GaAl2Te3 in C2/m | r2SCAN+rVV10 | conduction-band effective mass at 3° from the normal to the (001) plane 0.36 m_e | electron effective mass along the b axis 0.46 m_e | me* at 3° from a 0.70 m_e